DFT results

At the r2SCAN meta-GGA level, rhombohedral InGaZnO4 (R3m) with Pb substituting for 11.1% of the In (1.4×10²¹ dopants per cm³) (layered crystal, Ga and Zn never sharing a layer, neutral dopant supercell, cell not relaxed after doping (undoped r2SCAN lattice), m site) (remark: not checked against measurements; the cell's shape limits the site symmetry) shows a mean nearest-neighbor distance of Pb of 2.312 Å, a shortest nearest-neighbor distance of Pb of 2.301 Å, a longest nearest-neighbor distance of Pb of 2.325 Å, a displacement of Pb from the lattice site of 0.09 Å and a mean nearest-neighbor distance of the replaced atom in the undoped host of 2.188 Å.